First-principles data

Cu₄Ga₂La₃ in C2/m by r2SCAN -> width of the photon-energy range with hyperbolic dispersion 0.00 eV, mean imaginary part of the interband dielectric function from 800 to 2500 nm 48